1. gas-phase dissociative electron attachment e⁻ + SnMe2(iPr) → SnMe2 + iPr⁻: B2GP-PLYP-D3(BJ)//ωB97X-D3(BJ) (remark: not checked against measurements) 0 K thermochemical limit for the reaction 1.65 eV
2. gas-phase ion-pair formation e⁻ + ZnEt(OSiMe3) → ZnEt⁺ + OSiMe3⁻ + e⁻: PBE0-D3(BJ)//ωB97X-D3(BJ) (remark: not checked against measurements) 0 K thermochemical limit for the reaction 8.60 eV
3. gas-phase dissociative electron attachment e⁻ + Hf(NH2)2(NMe2)2 → Hf(NH2)2(NMe2) + NMe2⁻: PBE0-D3(BJ)//ωB97X-D3(BJ) (remark: not checked against measurements) 0 K thermochemical limit for the reaction 3.48 eV
4. gas-phase ion-pair formation e⁻ + InH2(SiMe3) → InH2⁻ + SiMe3⁺ + e⁻: CCSD(T)//ωB97X-D3(BJ) (remark: not checked against measurements) 0 K thermochemical limit for the reaction 7.54 eV
5. gas-phase ion-pair dissociation e⁻ + AlH3(NH3) → AlH2(NH3)⁺ + H⁻ + e⁻: PBE0-D3(BJ)//ωB97X-D3(BJ) (remark: not checked against measurements) 0 K thermochemical limit for the reaction 8.57 eV
6. reaction SiCl2BrI(g) + e⁻ → SiClBrI⁺(g) + Cl(g) + 2e⁻: ωB97M-V//ωB97X-D3(BJ) (remark: not checked against measurements) 0 K thermochemical limit for the reaction 12.02 eV
7. dissociative electron ionisation of an isolated CBrI molecule giving neutral CI, Br⁺ and 2 outgoing electrons: r2SCAN-D4//ωB97X-D3(BJ) 0 K thermochemical limit for the reaction 14.61 eV
8. gas-phase dissociative electron attachment e⁻ + PMe → P + CH3⁻: r2SCAN-D4//ωB97X-D3(BJ) (remark: not checked against measurements) 0 K thermochemical limit for the reaction 2.81 eV
9. gas-phase dissociative ionization e⁻ + Ir(EtCp)(CO) → Ir(EtCp)⁺ + CO + 2 e⁻: r2SCAN-D4//ωB97X-D3(BJ) (remark: not checked against measurements; a ground state's spin is unsure) 0 K thermochemical limit for the reaction 9.69 eV
10. gas-phase ion-pair formation e⁻ + SiH3(NMe2) → SiH2(NMe2)⁺ + H⁻ + e⁻: ωB97M-V//ωB97X-D3(BJ) (remark: not checked against measurements) 0 K thermochemical limit for the reaction 9.22 eV
11. gas-phase dissociative electron attachment e⁻ + SiMe3(SH) → SiMe3⁻ + SH: ωB97M-V//ωB97X-D3(BJ) (remark: not checked against measurements) 0 K thermochemical limit for the reaction 3.20 eV
12. gas-phase dissociative ionization e⁻ + RuCpCl(CO) → RuCpCl + CO⁺ + 2 e⁻: r2SCAN-D4//ωB97X-D3(BJ) (remark: not checked against measurements) 0 K thermochemical limit for the reaction 15.68 eV
13. the gas-phase dissociative electron attachment e⁻ + SnMe2(CF3) → SnMe2 + CF3⁻: B2GP-PLYP-D3(BJ)//ωB97X-D3(BJ) (remark: not checked against measurements) 0 K thermochemical limit for the reaction -0.02 eV
14. gas-phase dissociative ionization e⁻ + TeH(iPr) → Te(iPr)⁺ + H + 2 e⁻: CCSD(T)//ωB97X-D3(BJ) (remark: not checked against measurements) 0 K thermochemical limit for the reaction 10.80 eV
15. gas-phase ZnF⁺ production via e⁻ + ZnF(NH2) → ZnF⁺ + NH2 + 2e⁻: PBE0-D3(BJ)//ωB97X-D3(BJ) (remark: not checked against measurements) 0 K thermochemical limit for the reaction 12.89 eV
16. gas-phase dissociative ionization e⁻ + Mo(iPr)F5 → MoF5⁺ + iPr + 2 e⁻: ωB97M-V//ωB97X-D3(BJ) (remark: not checked against measurements) 0 K thermochemical limit for the reaction 11.21 eV
17. gas-phase dissociative electron attachment e⁻ + SnMe2(iPr) → SnMe(iPr) + CH3⁻: ωB97M-V//ωB97X-D3(BJ) (remark: not checked against measurements) 0 K thermochemical limit for the reaction 1.69 eV
18. gas-phase dissociative electron attachment e⁻ + In(allyl)Me2 → InMe2 + allyl⁻: B2GP-PLYP-D3(BJ)//ωB97X-D3(BJ) (remark: not checked against measurements) 0 K thermochemical limit for the reaction 1.63 eV
19. gas-phase ion-pair formation e⁻ + MgH(OEt) → Mg(OEt)⁺ + H⁻ + e⁻: CCSD(T)//ωB97X-D3(BJ) (remark: not checked against measurements) 0 K thermochemical limit for the reaction 9.54 eV
20. ClO + O⁻ channel of DEA to gaseous ClO2: PBE0-D3(BJ)//ωB97X-D3(BJ) (remark: not checked against measurements) 0 K thermochemical limit for the reaction 1.21 eV
21. reaction SiHBr2I(g) + e⁻ → SiHBr2⁺(g) + I(g) + 2e⁻: r2SCAN-D4//ωB97X-D3(BJ) (remark: not checked against measurements) 0 K thermochemical limit for the reaction 10.70 eV
22. dissociative electron capture by gaseous TiF3 to give TiF2⁻ and atomic fluorine: ωB97M-V//ωB97X-D3(BJ) (remark: not checked against measurements) 0 K thermochemical limit for the reaction 5.22 eV
23. gas-phase ion-pair formation e⁻ + MgCp2 → MgCp⁺ + Cp⁻ + e⁻: r2SCAN-D4//ωB97X-D3(BJ) (remark: not checked against measurements) 0 K thermochemical limit for the reaction 8.25 eV
24. process HNiPr2(g) + e⁻ → (CH3)2CHNHCH(CH2)CH3⁺(g, rearranged) + H(g) + 2e⁻, parent molecule: diisopropylamine: PBE0-D3(BJ)//ωB97X-D3(BJ) 0 K thermochemical limit for the reaction 8.46 eV